formula; symmetry; system; functional; longest Zn–neighbour distance in the first coordination sphere [angstrom]; strain component in the direction normal to (001) [%]
Be2MgZn2O5; Cm; -3% biaxial strain in the (001) plane; DFT-PBEsol; 1.963; 3.945